Computed values

AgPSe (space group Pnma); r²SCAN+SOC (remark: The undoped crystal's own electrons and holes change the coefficient by 10 μV/K or more up to 10²⁰ per cm³ at 300 K, up to 10²⁰ at 600 K and up to 10²¹ at 900 K, and the second set's often at heavier doping and lower temperature too. Those values, of which some even have their sign reversed, hang on the overlap, and on giving electrons and holes the same relaxation time. r2SCAN can close a real gap. HSE06 gives these bands a gap of 0.02 eV); undoped conductivity over relaxation time (a, 300 K): 4.9 ×10¹⁸ per Ω m s; undoped conductivity over relaxation time (a, 600 K): 5.8 ×10¹⁸ per Ω m s; undoped conductivity over relaxation time (a, 900 K): 6.3 ×10¹⁸ per Ω m s; undoped conductivity over relaxation time (b, 300 K): 65 ×10¹⁸ per Ω m s; undoped conductivity over relaxation time (b, 600 K): 81 ×10¹⁸ per Ω m s; undoped conductivity over relaxation time (b, 900 K): 100 ×10¹⁸ per Ω m s
Ta2NiSe5 (space group Cmcm); r²SCAN+rVV10; computed band gap: 0.00 eV
Zn2(AsO4)(OH) (space group Pnnm); DFT-r2SCAN; rms displacement along one axis at 298 K (Zn): 0.098 Å; rms displacement along one axis at 298 K (H): 0.170 Å; rms displacement along one axis at 298 K (As): 0.073 Å; rms displacement along one axis at 298 K (O): 0.104 Å
BaSnO2 (space group P2_1/c); r²SCAN+SOC; undoped Seebeck coefficient with scattering by density of states (900 K): -566 μV/K
Nb3SeI3Br4 (space group P3m1), calculated at 300 K; r²SCAN+rVV10; frequency below which heat is carried (50%): 31 cm-1; frequency below which heat is carried (90%): 71 cm-1
SmPO4 (space group P21/c), at 600 K; DFT-r2SCAN; frequency below which heat is carried (50%): 64 cm-1; frequency below which heat is carried (90%): 472 cm-1
Ag3(CO3)2 (space group P-1); r²SCAN+rVV10; vibrational free energy (50 K): 87 meV/atom; vibrational free energy (100 K): 84 meV/atom; vibrational free energy (200 K): 70 meV/atom; vibrational free energy (298 K): 48 meV/atom; vibrational free energy (600 K): -51 meV/atom; vibrational free energy (1000 K): -232 meV/atom
topaz (Al2SiO4F2), holes; HSE06+SOC; Seebeck coefficient at 600 K (doping 1e+18 per cm³): 724 μV/K; Seebeck coefficient at 600 K (doping 1e+19 per cm³): 526 μV/K; Seebeck coefficient at 600 K (doping 1e+20 per cm³): 329 μV/K; Seebeck coefficient at 600 K (doping 1e+21 per cm³): 144 μV/K